DFT results

an O vacancy near the interface of amorphous HfO2 on amorphous InGa3Zn2O8, 1.0 Å into the amorphous HfO2 from interface 1, total charge 0, reaction: the O vacancy + H2 → 2 H on its cations by r2SCAN + transition-state theory with a kT/h prefactor (remark: one path at one site in one model; the H2 is bound to the site; not checked against measurements) -> log10 kr (s⁻¹, ZPE-corrected, T = 125 °C) -6.4, log10 kr (s⁻¹, ZPE-corrected, T = 400 °C) 1.7